DFT results

r²SCAN+U run on MnNi2O4 (No. 15) finished: E_form = -1.35 eV per atom
r²SCAN+U run on CsGaO2 (Fmm2) finished: E_form = -2.02 eV per atom
DFT-r2SCAN run on HfSnV2 (No. 225) finished: E_form = -0.33 eV per atom
r²SCAN+rVV10 run on ordered AgTa0.4Nb0.6S2 (No. 160) finished: E_form = -0.91 eV per atom
DFT-r2SCAN run on InS3Sc (No. 12) finished: E_form = -1.42 eV per atom
r²SCAN+rVV10 run on K3O14V5 (No. 157) finished: E_form = -2.57 eV per atom
r²SCAN+U run on LiO4Ti2 (No. 74) finished: E_form = -3.07 eV per atom
r²SCAN+U run on BrCoI (No. 9) finished: E_form = -0.50 eV per atom
r²SCAN+rVV10 run on Na2O8TeTi2 (No. 58) finished: E_form = -2.42 eV per atom
r²SCAN+U run on Au3Ni2O10Rb5 (No. 1) finished: E_form = -1.03 eV per atom
DFT-r2SCAN run on MgHf2Ge2 (P4/mbm), no spin finished: E_form = -0.52 eV per atom
DFT-r2SCAN run on F7KW (No. 63) finished: E_form = -2.96 eV per atom